Computed values

1. BiCd3ClI2 (space group #6): r2SCAN lowest zone-center optical phonon frequency (negative if imaginary) 13.57 cm⁻¹
2. inverse Heusler CoFe2Ge: HSE06 (remark: doubtful: the run may have ended in a false, metastable or unconverged electronic or spin state) lowest zone-center optical phonon frequency (negative if imaginary) -303.4 cm⁻¹